Simulation summary

Within RPBE//r2SCAN+rVV10, the etch step (*O)2SiF2 + FNO(g) → (*O)SiF3 + *ONO (FNO breaking the Si-O back bond; once the site has reacted with 1 HF) on amorphous SiO2 surface with 4.1 fluorine atoms per square nanometer (reacting Si: initial d(Si-F) = 1.56, 1.57 Å, d(Si-O) = 1.60, 1.60 Å, 1.60 Å bond broken, 1.45 nm² supercell) (remark: r2SCAN+rVV10 missed its lab check on barriers; a lower path may exist; one patch of a glass that a learned potential made; one site of one small amorphous model; the surface is metastable, as it has a lower form) is found to have an activation barrier relative to the adsorbed reactants of 0.61 eV, a ΔE‡ measured from the separated reactants of 0.81 eV, a reverse activation barrier of 0.15 eV and an effective barrier (largest energy rise from an earlier to a later state along the pathway) of 0.81 eV.